Crystal	Symmetry	Method	Result
hexagonal K2GeF6	#186	r2SCAN meta-GGA	avg. Bader vol. (K) 18.5 Å3; avg. Bader vol. (Ge) 5.4 Å3; avg. Bader vol. (F) 14.6 Å3
Tl2CdSnTe4	I-42m	r²SCAN+rVV10	avg. Bader vol. (Tl) 29.5 Å3; avg. Bader vol. (Cd) 22.1 Å3; avg. Bader vol. (Sn) 23.5 Å3; avg. Bader vol. (Te) 39.2 Å3
AuPtTeO6	#15	r2SCAN meta-GGA	avg. Bader vol. (Pt) 12.6 Å3; avg. Bader vol. (Au) 18.3 Å3; avg. Bader vol. (Te) 9.2 Å3; avg. Bader vol. (O) 12.5 Å3
SrGeN2	#15	r2SCAN meta-GGA	avg. Bader vol. (Sr) 16.2 Å3; avg. Bader vol. (Ge) 9.1 Å3; avg. Bader vol. (N) 15.6 Å3
CrTeCl	#156	r²SCAN+rVV10	avg. Bader vol. (Cr) 11.4 Å3; avg. Bader vol. (Te) 34.4 Å3; avg. Bader vol. (Cl) 27.5 Å3
CoC6O2N6H8	C2/m	r²SCAN+rVV10	avg. Bader vol. (Co) 8.7 Å3; avg. Bader vol. (C) 8.3 Å3; avg. Bader vol. (O) 13.8 Å3; avg. Bader vol. (N) 18.2 Å3; avg. Bader vol. (H) 5.3 Å3
Sn3PdCa2	#8	r2SCAN meta-GGA	avg. Bader vol. (Ca) 15.2 Å3; avg. Bader vol. (Pd) 27.3 Å3; avg. Bader vol. (Sn) 31.6 Å3
La2Ru2Sn	C2/c	r2SCAN meta-GGA	avg. Bader vol. (La) 22.6 Å3; avg. Bader vol. (Ru) 23.7 Å3; avg. Bader vol. (Sn) 26.1 Å3
Ba2Sb2O7	#74	r2SCAN meta-GGA	avg. Bader vol. (Ba) 22.7 Å3; avg. Bader vol. (Sb) 9.4 Å3; avg. Bader vol. (O) 14.1 Å3
SnRb2BrCl5	#107	r²SCAN+rVV10	avg. Bader vol. (Rb) 27.9 Å3; avg. Bader vol. (Sn) 12.6 Å3; avg. Bader vol. (Br) 34.9 Å3; avg. Bader vol. (Cl) 31.3 Å3
Pt3Co4	#139	r2SCAN meta-GGA	avg. Bader vol. (Co) 10.5 Å3; avg. Bader vol. (Pt) 16.0 Å3
NbO2F	#46	r2SCAN meta-GGA	avg. Bader vol. (Nb) 9.2 Å3; avg. Bader vol. (O) 16.3 Å3; avg. Bader vol. (F) 15.2 Å3
Hf4PTe5	#12	r²SCAN+rVV10	avg. Bader vol. (Hf) 14.6 Å3; avg. Bader vol. (P) 23.8 Å3; avg. Bader vol. (Te) 35.3 Å3
Sn2Ni2Ca	#139	r2SCAN meta-GGA	avg. Bader vol. (Ca) 14.8 Å3; avg. Bader vol. (Ni) 17.1 Å3; avg. Bader vol. (Sn) 26.2 Å3
InCdRbI4	#11	r²SCAN+rVV10	avg. Bader vol. (Rb) 30.0 Å3; avg. Bader vol. (Cd) 22.4 Å3; avg. Bader vol. (In) 32.8 Å3; avg. Bader vol. (I) 52.1 Å3
Fr3PuO4(OH)2·3H2O	#15	r²SCAN+U	avg. Bader vol. (Fr) 38.7 Å3; avg. Bader vol. (Pu) 13.7 Å3; avg. Bader vol. (O) 17.3 Å3; avg. Bader vol. (H) 2.1 Å3
NiCa4O6	#167	r²SCAN+U	avg. Bader vol. (Ca) 11.5 Å3; avg. Bader vol. (Ni) 6.8 Å3; avg. Bader vol. (O) 13.3 Å3
Sn2Ga4In3	#2	r2SCAN meta-GGA	avg. Bader vol. (In) 26.2 Å3; avg. Bader vol. (Ga) 20.7 Å3; avg. Bader vol. (Sn) 27.2 Å3
UBr2F2	#12	r²SCAN+rVV10	avg. Bader vol. (U) 18.1 Å3; avg. Bader vol. (Br) 39.8 Å3; avg. Bader vol. (F) 16.0 Å3
Pt3Co2Cr	#65	r2SCAN meta-GGA	avg. Bader vol. (Cr) 9.8 Å3; avg. Bader vol. (Co) 10.2 Å3; avg. Bader vol. (Pt) 17.5 Å3
In2IrBa8	#12	r2SCAN meta-GGA	avg. Bader vol. (Ba) 36.9 Å3; avg. Bader vol. (Ir) 49.4 Å3; avg. Bader vol. (In) 63.1 Å3
YHo2K3O6	#12	r2SCAN meta-GGA	avg. Bader vol. (K) 18.4 Å3; avg. Bader vol. (Ho) 13.4 Å3; avg. Bader vol. (Y) 12.7 Å3; avg. Bader vol. (O) 15.9 Å3
ordered VIrGe0.5Si0.5	#6	r2SCAN meta-GGA	avg. Bader vol. (V) 10.1 Å3; avg. Bader vol. (Ir) 23.0 Å3; avg. Bader vol. (Ge) 15.9 Å3; avg. Bader vol. (Si) 13.3 Å3
CsNiPuS3	Cmcm	r²SCAN+rVV10	avg. Bader vol. (Cs) 35.7 Å3; avg. Bader vol. (Ni) 13.0 Å3; avg. Bader vol. (Pu) 18.7 Å3; avg. Bader vol. (S) 28.7 Å3